Simulation summary

Task: estimate the r²SCAN+rVV10 result for V3MoS8 (Cm).
Answer: rms displacement u_rms of V along [100] at T = 298 K 0.095 Å, rms displacement u_rms of V along [010] at T = 298 K 0.066 Å, root mean square atomic displacement (V, ∥ c, 298 K) 0.066 Å, rms displacement u_rms of Mo along [100] at T = 298 K 0.087 Å, rms displacement u_rms of Mo along [010] at T = 298 K 0.062 Å and root mean square atomic displacement (Mo, ∥ c, 298 K) 0.064 Å

Q: What does r²SCAN+U give for double perovskite Sr2CrOsO6 (R-3)?
A: The root mean square atomic displacement (O, ∥ c, 298 K) is 0.092 Å and the r.m.s. amplitude of thermal vibration of O transverse to the c-axis at T = 298 K is 0.086 Å.

Task: estimate the r2SCAN result for Ca2Sn3O8 (C2/m).
Answer: rms displacement u_rms of O along [100] at T = 298 K 0.080 Å, rms displacement u_rms of O along [010] at T = 298 K 0.078 Å and root mean square atomic displacement (O, ∥ c, 298 K) 0.080 Å

Q: What does r²SCAN+rVV10 give for CsPdCl3 (Ibam)?
A: The rms displacement u_rms of Cs along [100] at T = 298 K is 0.182 Å, the rms displacement u_rms of Cs along [010] at T = 298 K is 0.182 Å, the root mean square atomic displacement (Cs, ∥ c, 298 K) is 0.175 Å, the rms displacement u_rms of Pd along [100] at T = 298 K is 0.114 Å, the rms displacement u_rms of Pd along [010] at T = 298 K is 0.131 Å and the root mean square atomic displacement (Pd, ∥ c, 298 K) is 0.232 Å.

Task: estimate the r2SCAN result for Zn3CrN4 (Pmn2_1).
Answer: rms displacement u_rms of Zn along [100] at T = 298 K 0.078 Å, rms displacement u_rms of Zn along [010] at T = 298 K 0.078 Å, root mean square atomic displacement (Zn, ∥ c, 298 K) 0.078 Å, rms displacement u_rms of Cr along [100] at T = 298 K 0.057 Å, rms displacement u_rms of Cr along [010] at T = 298 K 0.056 Å and root mean square atomic displacement (Cr, ∥ c, 298 K) 0.057 Å

Task: estimate the r2SCAN result for LaAcO2Te (I4mm).
Answer: root mean square atomic displacement (Te, ∥ c, 298 K) 0.102 Å and r.m.s. amplitude of thermal vibration of Te transverse to the c-axis at T = 298 K 0.102 Å

Task: estimate the r²SCAN+rVV10 result for monoclinic potassium hexabromotellurate.
Answer: rms displacement u_rms of Br along [100] at T = 298 K 0.196 Å, rms displacement u_rms of Br along [010] at T = 298 K 0.195 Å and root mean square atomic displacement (Br, ∥ c, 298 K) 0.185 Å

Task: estimate the r2SCAN result for Sr2Al(CO3)F5 (P2_1/c).
Answer: rms displacement u_rms of F along [100] at T = 298 K 0.123 Å, rms displacement u_rms of F along [010] at T = 298 K 0.128 Å and root mean square atomic displacement (F, ∥ c, 298 K) 0.106 Å

Q: What does r²SCAN+U give for Sr2MnUO6 (P21/c)?
A: The rms displacement u_rms of U along [100] at T = 298 K is 0.061 Å, the rms displacement u_rms of U along [010] at T = 298 K is 0.061 Å, the root mean square atomic displacement (U, ∥ c, 298 K) is 0.061 Å, the rms displacement u_rms of O along [100] at T = 298 K is 0.096 Å, the rms displacement u_rms of O along [010] at T = 298 K is 0.098 Å and the root mean square atomic displacement (O, ∥ c, 298 K) is 0.097 Å.

Q: What does r2SCAN give for YCo2B2 (I4/mmm)?
A: The root mean square atomic displacement (Y, ∥ c, 298 K) is 0.065 Å, the r.m.s. amplitude of thermal vibration of Y transverse to the c-axis at T = 298 K is 0.067 Å, the root mean square atomic displacement (Co, ∥ c, 298 K) is 0.064 Å, the r.m.s. amplitude of thermal vibration of Co transverse to the c-axis at T = 298 K is 0.050 Å, the root mean square atomic displacement (B, ∥ c, 298 K) is 0.085 Å and the r.m.s. amplitude of thermal vibration of B transverse to the c-axis at T = 298 K is 0.065 Å.

Task: estimate the r2SCAN result for wurtzite aluminum arsenide.
Answer: root mean square atomic displacement (Al, ∥ c, 298 K) 0.089 Å, r.m.s. amplitude of thermal vibration of Al transverse to the c-axis at T = 298 K 0.090 Å, root mean square atomic displacement (As, ∥ c, 298 K) 0.082 Å and r.m.s. amplitude of thermal vibration of As transverse to the c-axis at T = 298 K 0.085 Å

Q: What does r²SCAN+U give for Ba3YFe2O9 (P3m1)?
A: The root mean square atomic displacement (Ba, ∥ c, 298 K) is 0.103 Å, the r.m.s. amplitude of thermal vibration of Ba transverse to the c-axis at T = 298 K is 0.084 Å, the root mean square atomic displacement (Y, ∥ c, 298 K) is 0.060 Å, the r.m.s. amplitude of thermal vibration of Y transverse to the c-axis at T = 298 K is 0.063 Å, the root mean square atomic displacement (Fe, ∥ c, 298 K) is 0.060 Å and the r.m.s. amplitude of thermal vibration of Fe transverse to the c-axis at T = 298 K is 0.062 Å.

Task: estimate the r²SCAN+rVV10 result for BaSrCa2Se4 (P2/m).
Answer: rms displacement u_rms of Ba along [100] at T = 298 K 0.094 Å, rms displacement u_rms of Ba along [010] at T = 298 K 0.092 Å, root mean square atomic displacement (Ba, ∥ c, 298 K) 0.095 Å, rms displacement u_rms of Sr along [100] at T = 298 K 0.096 Å, rms displacement u_rms of Sr along [010] at T = 298 K 0.097 Å and root mean square atomic displacement (Sr, ∥ c, 298 K) 0.102 Å

Q: What does r2SCAN give for D019 Co3Pt?
A: The root mean square atomic displacement (Co, ∥ c, 298 K) is 0.063 Å, the r.m.s. amplitude of thermal vibration of Co transverse to the c-axis at T = 298 K is 0.066 Å, the root mean square atomic displacement (Pt, ∥ c, 298 K) is 0.064 Å and the r.m.s. amplitude of thermal vibration of Pt transverse to the c-axis at T = 298 K is 0.058 Å.

Q: What does r2SCAN give for Sr2ZnO3 (Pnma)?
A: The rms displacement u_rms of O along [100] at T = 298 K is 0.086 Å, the rms displacement u_rms of O along [010] at T = 298 K is 0.084 Å and the root mean square atomic displacement (O, ∥ c, 298 K) is 0.087 Å.

Q: What does r²SCAN+rVV10 give for RbFe2Se3 (Cmcm)?
A: The rms displacement u_rms of Se along [100] at T = 298 K is 0.136 Å, the rms displacement u_rms of Se along [010] at T = 298 K is 0.148 Å and the root mean square atomic displacement (Se, ∥ c, 298 K) is 0.117 Å.

Q: What does r2SCAN give for Sr2CoScPO3 (P4/nmm)?
A: The root mean square atomic displacement (Sr, ∥ c, 298 K) is 0.079 Å, the r.m.s. amplitude of thermal vibration of Sr transverse to the c-axis at T = 298 K is 0.091 Å, the root mean square atomic displacement (Co, ∥ c, 298 K) is 0.078 Å, the r.m.s. amplitude of thermal vibration of Co transverse to the c-axis at T = 298 K is 0.073 Å, the root mean square atomic displacement (Sc, ∥ c, 298 K) is 0.078 Å and the r.m.s. amplitude of thermal vibration of Sc transverse to the c-axis at T = 298 K is 0.062 Å.

Task: estimate the r2SCAN result for Ta4Rh5Sb5 (I-4).
Answer: root mean square atomic displacement (Ta, ∥ c, 298 K) 0.059 Å, r.m.s. amplitude of thermal vibration of Ta transverse to the c-axis at T = 298 K 0.060 Å, root mean square atomic displacement (Rh, ∥ c, 298 K) 0.063 Å, r.m.s. amplitude of thermal vibration of Rh transverse to the c-axis at T = 298 K 0.063 Å, root mean square atomic displacement (Sb, ∥ c, 298 K) 0.067 Å and r.m.s. amplitude of thermal vibration of Sb transverse to the c-axis at T = 298 K 0.067 Å

Task: estimate the r2SCAN result for SrCuSn2 (Cmcm).
Answer: rms displacement u_rms of Sr along [100] at T = 298 K 0.104 Å, rms displacement u_rms of Sr along [010] at T = 298 K 0.111 Å, root mean square atomic displacement (Sr, ∥ c, 298 K) 0.107 Å, rms displacement u_rms of Cu along [100] at T = 298 K 0.124 Å, rms displacement u_rms of Cu along [010] at T = 298 K 0.097 Å and root mean square atomic displacement (Cu, ∥ c, 298 K) 0.113 Å

Q: What does r2SCAN give for La2CuAlS5 (Cmc2_1)?
A: The rms displacement u_rms of Al along [100] at T = 298 K is 0.080 Å, the rms displacement u_rms of Al along [010] at T = 298 K is 0.097 Å, the root mean square atomic displacement (Al, ∥ c, 298 K) is 0.088 Å, the rms displacement u_rms of S along [100] at T = 298 K is 0.086 Å, the rms displacement u_rms of S along [010] at T = 298 K is 0.093 Å and the root mean square atomic displacement (S, ∥ c, 298 K) is 0.091 Å.

Q: What does r²SCAN+U give for Ba3Hf2VO9 (C2/m)?
A: The rms displacement u_rms of Ba along [100] at T = 298 K is 0.074 Å, the rms displacement u_rms of Ba along [010] at T = 298 K is 0.074 Å, the root mean square atomic displacement (Ba, ∥ c, 298 K) is 0.075 Å, the rms displacement u_rms of Hf along [100] at T = 298 K is 0.054 Å, the rms displacement u_rms of Hf along [010] at T = 298 K is 0.052 Å and the root mean square atomic displacement (Hf, ∥ c, 298 K) is 0.053 Å.

Q: What does r²SCAN+rVV10 give for Sr6Te3SeS2 (C2/m)?
A: The rms displacement u_rms of Sr along [100] at T = 298 K is 0.102 Å, the rms displacement u_rms of Sr along [010] at T = 298 K is 0.102 Å, the root mean square atomic displacement (Sr, ∥ c, 298 K) is 0.102 Å, the rms displacement u_rms of Te along [100] at T = 298 K is 0.100 Å, the rms displacement u_rms of Te along [010] at T = 298 K is 0.100 Å and the root mean square atomic displacement (Te, ∥ c, 298 K) is 0.098 Å.

Task: estimate the r²SCAN+U result for gamma-Fe2WO6.
Answer: rms displacement u_rms of O along [100] at T = 298 K 0.073 Å, rms displacement u_rms of O along [010] at T = 298 K 0.073 Å and root mean square atomic displacement (O, ∥ c, 298 K) 0.070 Å

Task: estimate the r2SCAN result for RbOH (Cmc21).
Answer: rms displacement u_rms of H along [100] at T = 298 K 0.179 Å, rms displacement u_rms of H along [010] at T = 298 K 0.189 Å and root mean square atomic displacement (H, ∥ c, 298 K) 0.177 Å

Task: estimate the r2SCAN result for Na2SrMg(PO4)2 (C2/c).
Answer: rms displacement u_rms of Mg along [100] at T = 298 K 0.074 Å, rms displacement u_rms of Mg along [010] at T = 298 K 0.075 Å, root mean square atomic displacement (Mg, ∥ c, 298 K) 0.074 Å, rms displacement u_rms of P along [100] at T = 298 K 0.068 Å, rms displacement u_rms of P along [010] at T = 298 K 0.067 Å and root mean square atomic displacement (P, ∥ c, 298 K) 0.067 Å

Q: What does r2SCAN give for Sr2RhRuO6 (R-3)?
A: The root mean square atomic displacement (Sr, ∥ c, 298 K) is 0.085 Å, the r.m.s. amplitude of thermal vibration of Sr transverse to the c-axis at T = 298 K is 0.079 Å, the root mean square atomic displacement (Rh, ∥ c, 298 K) is 0.052 Å, the r.m.s. amplitude of thermal vibration of Rh transverse to the c-axis at T = 298 K is 0.051 Å, the root mean square atomic displacement (Ru, ∥ c, 298 K) is 0.052 Å and the r.m.s. amplitude of thermal vibration of Ru transverse to the c-axis at T = 298 K is 0.050 Å.

Q: What does r2SCAN give for Y3BiRu4O14 (R-3m)?
A: The root mean square atomic displacement (O, ∥ c, 298 K) is 0.074 Å and the r.m.s. amplitude of thermal vibration of O transverse to the c-axis at T = 298 K is 0.074 Å.

Task: estimate the r2SCAN result for Mg9Si5 (P6_3/m).
Answer: root mean square atomic displacement (Mg, ∥ c, 298 K) 0.113 Å, r.m.s. amplitude of thermal vibration of Mg transverse to the c-axis at T = 298 K 0.104 Å, root mean square atomic displacement (Si, ∥ c, 298 K) 0.114 Å and r.m.s. amplitude of thermal vibration of Si transverse to the c-axis at T = 298 K 0.089 Å

Task: estimate the r²SCAN+U result for Ba3Fe2TiO9 (P6_3mc).
Answer: root mean square atomic displacement (O, ∥ c, 298 K) 0.081 Å and r.m.s. amplitude of thermal vibration of O transverse to the c-axis at T = 298 K 0.081 Å

Task: estimate the r2SCAN result for Ag6ZnF12 (R-3).
Answer: root mean square atomic displacement (Ag, ∥ c, 298 K) 0.095 Å, r.m.s. amplitude of thermal vibration of Ag transverse to the c-axis at T = 298 K 0.130 Å, root mean square atomic displacement (Zn, ∥ c, 298 K) 0.089 Å, r.m.s. amplitude of thermal vibration of Zn transverse to the c-axis at T = 298 K 0.100 Å, root mean square atomic displacement (F, ∥ c, 298 K) 0.137 Å and r.m.s. amplitude of thermal vibration of F transverse to the c-axis at T = 298 K 0.149 Å

Task: estimate the r2SCAN result for yttrium molybdate (Y2Mo3O12) (Pba2).
Answer: rms displacement u_rms of O along [100] at T = 298 K 0.127 Å, rms displacement u_rms of O along [010] at T = 298 K 0.129 Å and root mean square atomic displacement (O, ∥ c, 298 K) 0.128 Å

Task: estimate the r2SCAN result for NbCoP (Pnma).
Answer: rms displacement u_rms of P along [100] at T = 298 K 0.057 Å, rms displacement u_rms of P along [010] at T = 298 K 0.055 Å and root mean square atomic displacement (P, ∥ c, 298 K) 0.063 Å